Computed values

Crystal; Symmetry; Case; Method; Remark; Orbital MR (B ⊥ I, Bλ = 100 T nm, three-axis average) [%]; Orbital MR (B ⊥ I, Bλ = 1000 T nm, three-axis average) [%]; Orbital Δρ∥/ρ0 averaged over three axes at Bℓ = 100 T·nm [%]; Orbital Δρ∥/ρ0 averaged over three axes at Bℓ = 1000 T·nm [%]
B20 PdGa; -; r2SCAN structure; PBEsol + Boltzmann transport with a constant mean free path; not checked against measurements; 1.7; 64; 0.65; 15
HfRh₃; Pm3̄m; r2SCAN structure; LAK + Boltzmann transport with a constant mean free path; not checked against measurements; 0.30; 17; 0.12; 3.2
Zr₂PbC MAX phase; -; r2SCAN structure; r2SCAN + Boltzmann transport with a constant mean free path; not checked against measurements; 1.3; 36; 0.71; 11
CaGaN; P4/nmm; r2SCAN structure; PBEsol + Boltzmann transport with a constant mean free path; not checked against measurements; 0.41; 20; 0.12; 3.9
BaBi₃; Pm3̄m; r2SCAN structure; LAK + Boltzmann transport with a constant mean free path; "not checked against measurements; without dispersion, so weakly bound layers or chains may lie too far apart; the lattice has imaginary phonons at 295 K in one or more functionals"; 2.1; 46; 0.90; 16
CrGa₄; Im3̄m; r2SCAN structure; r2SCAN + Boltzmann transport with a constant mean free path; not checked against measurements; 2.8; 130; 0.92; 12
Re3Ge7; Cmcm; r2SCAN structure, axes a < b < c; r2SCAN + Boltzmann transport with a constant mean free path; not checked against measurements; 1.2; 70; 0.095; 2.4
ZrHg3; Pm-3m; r2SCAN structure; PBEsol + Boltzmann transport with a constant mean free path; "not checked against measurements; the lattice has imaginary phonons at 295 K in one or more functionals"; 2.3; 43; 0.50; 8.7
Li₂PtSb; F4̄3m; r2SCAN structure; PBEsol + Boltzmann transport with a constant mean free path; not checked against measurements; 0.58; 19; 0.61; 17
BiPtSe; P213; r2SCAN structure; PBEsol + Boltzmann transport with a constant mean free path; not checked against measurements; 1.5; 49; 0.67; 22
Nb₄NiSi; P4/mcc; r2SCAN structure; r2SCAN + SOC + Boltzmann transport with a constant mean free path; not checked against measurements; 3.3; 74; 1.4; 24
NaCl-type YBi; -; r2SCAN structure; r2SCAN + SOC + Boltzmann transport with a constant mean free path; "not checked against measurements; without dispersion, so weakly bound layers or chains may lie too far apart"; 1.2; 72; 0.070; 1.8
YNiGe3; Cmmm; r2SCAN structure, axes a < c < b; HSE06 + Boltzmann transport with a constant mean free path; not checked against measurements; 2.4; 63; 0.93; 17
CaIrSn₂; Cmcm; r2SCAN structure, axes a < c < b; LAK + Boltzmann transport with a constant mean free path; not checked against measurements; 1.5; 37; 0.44; 9.4
Chevrel-phase YMo₆Se₈; -; r2SCAN structure; PBEsol + Boltzmann transport with a constant mean free path; not checked against measurements; 1.8; 46; 0.82; 28
YRe₄Si₂; P4₂/mnm; r2SCAN structure; LAK + Boltzmann transport with a constant mean free path; not checked against measurements; 1.4; 48; 0.68; 18
γ-MoC; P6̄m2; r2SCAN structure; r2SCAN + SOC + Boltzmann transport with a constant mean free path; not checked against measurements; 0.40; 25; 0.025; 0.77
LaPdSn; Pnma; r2SCAN structure, axes b < a < c; HSE06 + Boltzmann transport with a constant mean free path; not checked against measurements; 2.8; 58; 1.4; 25
Nb₂Se; C2/m; r2SCAN structure, axes b < c < a; LAK + Boltzmann transport with a constant mean free path; not checked against measurements; 3.7; 93; 1.8; 43
YRhGe; Pnma; r2SCAN structure, axes b < a < c; r2SCAN + Boltzmann transport with a constant mean free path; not checked against measurements; 0.67; 22; 0.34; 11
YPdPb; P6̄2m; r2SCAN structure; r2SCAN + Boltzmann transport with a constant mean free path; not checked against measurements; 1.4; 43; 0.53; 16
alpha-Ti₂Be₁₇; -; r2SCAN structure; LAK + Boltzmann transport with a constant mean free path; not checked against measurements; 2.9; 58; 1.5; 27
Au₂Be; I4/mmm; r2SCAN structure; HSE06 + Boltzmann transport with a constant mean free path; not checked against measurements; 1.3; 28; 0.45; 8.1
SrTl₂; P6₃/mmc; r2SCAN structure; r2SCAN + SOC + Boltzmann transport with a constant mean free path; not checked against measurements; 3.0; 130; 0.86; 17
Pd₅SnP; P4/mmm; r2SCAN structure; r2SCAN + Boltzmann transport with a constant mean free path; not checked against measurements; 0.93; 36; 0.60; 17
V₃Ga₂N; P4₁32; r2SCAN structure; r2SCAN + SOC + Boltzmann transport with a constant mean free path; "not checked against measurements; a lower, magnetic state may exist"; 5.3; 130; 1.7; 18
Ni₅Ge₃; C2/c; r2SCAN structure, axes c < b < a; r2SCAN + Boltzmann transport with a constant mean free path; not checked against measurements; 4.2; 88; 2.1; 36
Sc₅Pd₄Si₆; Immm; r2SCAN structure, axes a < b < c; r2SCAN + Boltzmann transport with a constant mean free path; not checked against measurements; 3.9; 83; 2.0; 34
γ′-Pt₃Al; -; r2SCAN structure; HSE06 + Boltzmann transport with a constant mean free path; "not checked against measurements; the lattice has imaginary phonons at 295 K in one or more functionals"; 0.60; 29; 0.42; 21
rock-salt HfN; Fm-3m; r2SCAN structure; HSE06 + Boltzmann transport with a constant mean free path; not checked against measurements; 0.48; 8.1; 0.28; 2.7
La₂H₅; I4₁/amd; r2SCAN structure; LAK + Boltzmann transport with a constant mean free path; not checked against measurements; 1.1; 33; 0.25; 7.2
Pd₇Ga₃; C2/m; r2SCAN structure, axes b < c < a; HSE06 + Boltzmann transport with a constant mean free path; not checked against measurements; 2.2; 52; 1.2; 27